DFT results

| formula | symmetry | case | functional | remark | result | expt. |
|---|---|---|---|---|---|---|
| Mg₃Zr₄ | I4/mmm | - | EAM (force field) | - | mean atomic volume 22.3 Å^3/atom | - |
| Rb2CuCl2Br2 | Cmce | (110) surface, 9.8 Å film | LAK | doubtful: it includes the strain energy of another functional's geometry | specific surface energy 0.23 J m⁻² | - |
| α-TeO2 | P41212 | Hf substituting for Te, 1 in 8 | r2SCAN meta-GGA | - | cell length a 4.946 Å; unit-cell parameter c 7.277 Å; average distance from the impurity site to the 4 nearest atoms 2.056 Å; relative change in volume per atom -1.564 % | - |
| Nb₂TiC₃ (010) surface | C2/m | film 14.0 angstroms in thickness | r²SCAN+D3(BJ) | - | specific surface energy 3.91 J m⁻² | - |
| SrSn5 | Immm | (010) surface, 13.9 Å film | PET-MAD-S 1.6 (machine-learned potential) | - | specific surface energy 0.59 J m⁻² | - |
| zinc-blende beryllium selenide | F-43m | - | SevenNet-l3i5 (machine-learned potential) | - | compression modulus 79 GPa | bulk modulus = 92 GPa (zincblende) |
| TiTaMo₂ | P4mm | - | r2SCAN meta-GGA | - | cell length a 3.158 Å; unit-cell parameter c 6.561 Å | - |
| AsP | - | neutral P vacancy in a sheet, 32-atom cell | r2SCAN meta-GGA | doubtful: a missing or small moment may come from starting with too little spin, or none | workfunction 5.49 eV | - |
| CdInSbSe | R3m | (11-20) surface, 9.0 Å film | HSE06 hybrid DFT | - | E_vac − E_VBM 5.49 eV | - |
| NbV3As4Te4 | C2 | - | r2SCAN meta-GGA | - | E_form -0.39 eV per atom | - |
| InGa5P6 | P2 | neutral Ga vacancy (site 3 of 3), 24-atom cell, from the pure elements | MACE-MPA-0 (machine-learned potential) | - | defect formation enthalpy ΔHf 2.72 eV | - |
| YWN3 | Ama2 | (010) surface, 14.5 Å film | vdW-DF-C09 | - | electron affinity (EA) 3.15 eV | - |
| PdAu₃ | Pmm2 | neutral interstitial hydrogen, cell size N_atoms = 32 | optPBE-vdW | - | DOS within ~0.4 eV of EF 0.342 states/eV per atom | - |
| Fe₂PtPd | P4/mmm | - | r2SCAN meta-GGA | doubtful: it includes the strain energy of another functional's geometry | E_form -0.22 eV per atom | - |
| InScO₃ (11-20) surface | P6₃/mmc | film 3.4 angstroms in thickness | DFT (PBEsol) | - | ⟨dNN⟩ 2.003 Å; film thickness measured between the outermost atomic centers 2.086 Å; minimum distance between any two atoms 1.894 Å | - |
| lithium borocarbide (LiBC) | P6₃/mmc | cadmium dopant on a boron site, 1-in-18 replacement | rSCAN | - | calculated gap between the highest occupied and lowest unoccupied levels 0.000 eV | - |
| Ta₂NbMo₂S₁₀ | Cm | nanosheet, 1-layer slab | r2SCAN meta-GGA | - | workfunction 6.04 eV | - |
| Sn₃Ge₄Si₅ | Pm | - | DFT-LDA | - | DOS within ~0.4 eV of EF 0.060 states/eV per atom | - |
| Cs₂YbBrCl₃ | Immm | - | r2SCAN meta-GGA | - | conduction-band effective mass 0.42 m₀ | - |
| ordered Ba₀.₇₅Sr₀.₂₅O₂ | Fmmm | - | HSE06 hybrid DFT | - | calculated Eg 3.93 eV | - |
| LiCr₂IO₆ | R3 | - | r2SCAN meta-GGA | - | total magnetic moment per atom 0.60 Bohr magnetons per atom | - |
| Y₂VRh₃ | R-3m | - | optPBE-vdW | - | mean atomic volume 18.0 Å^3/atom | - |
| B35 iron monogermanide | - | - | PBEsol+DMFT | - | largest paramagnetic-state d-shell local moment at long times 1.029 μ_B; largest unscreened (instantaneous) d-shell local moment 1.920 μ_B; quasiparticle mass renormalisation 2.574 | - |
| Ca2Au8Sn | P-1 | - | DFT (PBEsol) | - | DOS within ~0.4 eV of EF 0.344 states/eV per atom | - |